PBEsol predicts that iridium on a lattice site (Ir_Co) in fcc cobalt (1-in-27 replacement) has a mean density of states in a window of roughly ±0.4 eV centred on E_F of 1.193 states/eV per atom, a spin polarization near the Fermi level of -54.42 %, a net spin magnetic moment per cell of 42.82 μ_B and a maximum site-projected spin moment of 1.678 μ_B.

PBE+D4 gives a neutral phosphorus interstitial (P_i) in phosphorus (P) in Cmce (periodic cell with 48 atoms) a mean density of states in a window of roughly ±0.4 eV centred on E_F of 0.128 states/eV per atom.

PBE gives neutral antisite lead on the niobium sublattice (Pb_Nb) in SnPbNb6 in Pm-3 (periodic cell with 32 atoms) a mean density of states in a window of roughly ±0.4 eV centred on E_F of 0.829 states/eV per atom.

LDA predicts that Sn4Ni3Co3Te3S in Cm has a mean density of states in a window of roughly ±0.4 eV centred on E_F of 0.684 states/eV per atom.

AM05 gives Nb3Sb in Pm-3n a mean density of states in a window of roughly ±0.4 eV centred on E_F of 0.725 states/eV per atom.

rev-vdW-DF2 gives a neutral S vacancy (site 3 of 3) in HfMoS3Te in P3m1 (24-atom cell) (remark: doubtful: the average over energy may be far from the value at the Fermi level itself, and can even change the other way) a mean density of states in a window of roughly ±0.4 eV centred on E_F of 0.356 states/eV per atom.

r2SCAN predicts that tin at the lithium position (Sn_Li) (site 1 of 2) in Ag2Mg3Li3 in Amm2 (1-in-12 replacement) has a mean density of states in a window of roughly ±0.4 eV centred on E_F of 0.331 states/eV per atom.

PBE+D3(BJ) gives bismuth at the tellurium position (Bi_Te) (site 2 of 4) in MoSTe in Pm (12.5% Bi-doped) a mean density of states in a window of roughly ±0.4 eV centred on E_F of 0.420 states/eV per atom.

LDA predicts that 1T-NbS2 in P-3m1 (under +1% of biaxial strain in the (0001) plane) has a mean density of states in a window of roughly ±0.4 eV centred on E_F of 0.518 states/eV per atom.

PBEsol gives the neutral sulfur vacancy (V_S) (next to 2 Sn and 1 Ti) in Sn3TiS4Se4 in C2/m (periodic cell with 24 atoms) a mean density of states in a window of roughly ±0.4 eV centred on E_F of 0.222 states/eV per atom.

PBEsol gives N substituting for C in TaSiC2 in P-4m2 (1 in 16) a mean density of states in a window of roughly ±0.4 eV centred on E_F of 0.471 states/eV per atom.

r2SCAN gives the neutral beryllium vacancy (V_Be) (site 3 of 3) in ZrHfBe10 in P6/mmm (periodic cell with 36 atoms) a mean density of states in a window of roughly ±0.4 eV centred on E_F of 0.273 states/eV per atom.